| Compound | Symmetry | System | Functional | Result |
|---|---|---|---|---|
| Au4AgSn3 | Pmm2 | -1% uniaxial strain along [001] | DFT (r2SCAN) | longest distance from Ag to its first shell of neighbours 2.835 Å; mean transverse strain 0.429 % |
| Sr2Ag2AsPO8 | Amm2 | -2% uniaxial strain along [010] | DFT (r2SCAN) | longest distance from Ag to its first shell of neighbours 2.546 Å; mean transverse strain 0.618 % |
| Sr2Ag | Pnnm | at 4 GPa | DFT (r2SCAN) | longest distance from Ag to its first shell of neighbours 3.059 Å; change in volume -15.15 % |
| AgHS | Aem2 | +0.75% biaxial strain in the (100) plane | HSE06+D3 | longest distance from Ag to its first shell of neighbours 2.370 Å; strain normal to the (100) plane -1.036 % |
| Y3Au3Ag3Al2Ga | Imm2 | - | DFT (PBEsol) | longest distance from Ag to its first shell of neighbours 3.633 Å |
| Ag3SnF7 | Cm | - | DFT (PBEsol) | longest distance from Ag to its first shell of neighbours 2.542 Å |
| CaAg4P2 | Cmmm | at 5 GPa | DFT (r2SCAN) | longest distance from Ag to its first shell of neighbours 2.890 Å; change in volume -4.983 % |
| Ag2ZnSiS4 | Pc | +1.5% biaxial strain in the (010) plane | DFT (r2SCAN) | longest distance from Ag to its first shell of neighbours 2.681 Å; strain normal to the (010) plane -1.714 % |
| Au5Ag | Cmmm | +1% uniaxial strain along [010] | DFT (r2SCAN) | longest distance from Ag to its first shell of neighbours 2.932 Å; mean transverse strain -0.420 % |
| La2Ag2O5 | C2/m | at 2 GPa | DFT (r2SCAN) | longest distance from Ag to its first shell of neighbours 2.123 Å; change in volume -1.964 % |
| AgAlO2 | Pna2_1 | - | DFT (r2SCAN) | longest distance from Ag to its first shell of neighbours 2.500 Å |
| Sr2Pd2Ag | Immm | - | DFT (r2SCAN) | longest distance from Ag to its first shell of neighbours 2.781 Å |
| AgSn2Te3 | Immm | +3% uniaxial strain along [010] | DFT (r2SCAN) | longest distance from Ag to its first shell of neighbours 3.171 Å; mean transverse strain -0.551 % |